## ReWSeS3, sheet
DFT-PBEsol results
formation enthalpy: -0.57 eV/atom